DFT results

* Y₄C₇ (yttrium carbide) (P2₁/c), self-trapped electron polaron: r2SCAN meta-GGA (remark: no self-trapped carrier was found) self-trapping energy 0.00 eV